formula & symmetry & system & theory & remark & result \\
\hline
Au1 Br4 Tl1 & C2/m & nanosheet, 1-layer & rVV10 & - & E$_{vac}$ − E$_{CBM}$ 5.79 eV \\
SiS2 & - & (010) film, about 12 Å thick, with Te for the outermost S & WC & - & E$_{vac}$ − E$_{CBM}$ 3.93 eV \\
Ba2 Ir3 Rh1 Sn4 & P-4m2 & neutral antisite Rh on the Sn sublattice (Rh$_{\mathrm{Sn}}$) (site 1 of 3), vs. pure elements, 30 atoms/cell & SevenNet-l3i5 (machine-learned potential) & - & defect formation energy 1.35 eV \\
Ag1 Al1 Ca1 Y1(110) slab & F-43m & 10.2 Å thin film & DFT-PBEsol & - & specific surface energy 0.93 J/m2 \\
S4 Sn1 W1 & - & Cr-on-Sn substitution (Cr$_{\mathrm{Sn}}$) in a sheet, sublattice concentration 1/6 & BLYP & doubtful & N(E) within ~0.4 eV of E$_F$ 0.357 states/eV per atom \\
Au1 Pt1 W1(100) slab & P4/nmm & 6.9 Å thin film & BLYP & doubtful: it includes the strain energy of another functional's geometry & specific surface energy 1.26 J/m2 \\
Cs1 Nb1 Te4 Tl2(100) slab & I-42m & 12.3 Å thin film & HLE16 & - & E$_{vac}$ − E$_{CBM}$ 5.09 eV \\
Cd1 Mg2 S2 Se1(100) slab & Cmc2$_1$ & 18.5 Å thin film & DFT (LDA) & - & calculated energy gap 2.20 eV \\
LaScBi2O6 & R3 & N substituting for O (site 2 of 2), 1 in 24 & BLYP & - & net spin magnetization integrated over the cell 1 μB; max. atomic spin moment m$_s$ 0.633 μB \\
Ag1 Cl5 Na4 & R-3m & - & DFT-HSE06 & doubtful: it includes the strain energy of another functional's geometry & formation energy from the elements -1.65 eV/atom \\
F7 Fe1 Na2 Ni1 & Imma & Ga-on-Ni substitution (Ga$_{\mathrm{Ni}}$), sublattice concentration 1/4 & DFT-r2SCAN & not the ground state & cell parameter a 7.245 angstrom; b-axis lattice constant 10.24 angstrom; cell parameter along the c axis 7.386 angstrom; doped-site bond distance d$_{avg}$, averaged over the 6 nearest neighbours 1.879 angstrom; volume change per atom -0.017 % \\
UV2O6 & P-31m & neutral Kr interstitial, 27-atom cell & rVV10+U & doubtful & N(E) within ~0.4 eV of E$_F$ 0.394 states/eV per atom; spin polarization P close to the Fermi level 84.31 % \\